{"formula": "CaPtAl", "sg": "Pnma", "case": "(100) surface, 3.5 Å film", "xc": "HSEsol", "remark": "doubtful: it includes the strain energy of another functional's geometry", "surface energy [J/m2]": 1.25}
{"formula": "RuSnPb", "sg": "Ima2", "xc": "LDA", "calculated band gap [eV]": 0.00}
{"formula": "Cd₄Zn₄Se₇Te", "sg": "P3m1", "case": "Ga(Cd) defect (site 3 of 4), substituted fraction x = 1/12", "xc": "PBEsol", "substitution energy [eV]": 0.65}
{"formula": "In2Ga2N3As", "sg": "R3m", "case": "(11-20) surface, 7.1 Å film", "xc": "r²SCAN", "calculated smallest direct gap [eV]": 0.617}
{"formula": "B2 CoAl", "sg": "Pm-3m", "xc": "r²SCAN", "density of states within about 0.4 eV of the Fermi level [states/eV per atom]": 0.440}
{"formula": "CsTiSe₂", "sg": "C2/c", "xc": "r²SCAN+rVV10", "energy of formation [eV/atom]": -1.47}
{"formula": "MnFe₄Pt₄Ni", "sg": "P4mm", "case": "Au(Pt) defect (site 3 of 4), 6.25% Au-doped", "xc": "r²SCAN", "remark": "not the ground state", "density of states within about 0.4 eV of the Fermi level [states/eV per atom]": 0.594, "spin polarisation near the Fermi level [%]": -54.94, "net spin moment of the cell [μB]": 74.89, "largest spin moment on one atom [μB]": 3.887}
{"formula": "Mn₂FeB₂(101) surface", "sg": "P4/mbm", "case": "t_film = 9.0 Å", "xc": "PBEsol", "net moment [μB/atom]": 0.97}
{"formula": "SrCaAl₄O₈", "sg": "Imm2", "case": "neutral V(O) defect (site 3 of 3), periodic cell with 42 atoms", "xc": "r²SCAN0", "calculated widest gap near the Fermi level [eV]": 4.980, "calculated gap between filled and empty levels [eV]": 4.980}
{"formula": "HfPd₄Zn₅", "sg": "P4/mmm", "xc": "r²SCAN+SOC", "remark": "doubtful: it includes the strain energy of another functional's geometry", "energy of formation [eV/atom]": -0.50}
{"formula": "PtPd2Au", "sg": "C2/m", "case": "Ag substituting for Au, 1 in 9", "xc": "HSE06", "substitution energy [eV]": -0.09}
{"formula": "Cu₂MnSiS₄(100) surface", "sg": "I-42m", "case": "t_film = 13.2 Å", "xc": "HSE06", "ionization energy [eV]": 6.89}
{"formula": "monoclinic arsenic triselenide", "sg": "P2₁/c", "experiment": "band gap 2.1 eV (crystalline)", "xc": "HSE06+D3(BJ)", "calculated widest gap near the Fermi level [eV]": 2.050, "calculated gap between filled and empty levels [eV]": 2.050}
{"formula": "Y₂HfN₃", "sg": "P-3m1", "case": "Sn(Hf) defect, substituted fraction x = 1/4", "xc": "MS1", "density of states within about 0.4 eV of the Fermi level [states/eV per atom]": 0.219}
{"formula": "Co8Al", "sg": "I4/mmm", "case": "(001) surface, 5.2 Å film", "xc": "PBEsol", "net moment [μB/atom]": 1.45}
{"formula": "V2Ti2MoC5", "sg": "R3m", "case": "neutral Ti-on-V antisite (site 2 of 2), 40-atom cell", "xc": "r²SCAN", "mean outward shift of the defect site's first shell of neighbours [Å]": 0.029, "largest shift of a host atom [Å]": 0.112}